At the r2SCAN level, Sr<sub>2</sub>Sc<sub>7</sub>Hf<sub>2</sub>In<sub>3</sub>C<sub>3</sub>O<sub>2</sub> in Pmm2 shows a ΔH<sub>f</sub> of -1.20 eV per atom.
At the r2SCAN+rVV10 level, Fr<sub>2</sub>AgVSe<sub>4</sub> (francium silver vanadium selenide) in Fddd shows a ΔH<sub>f</sub> of -1.01 eV per atom.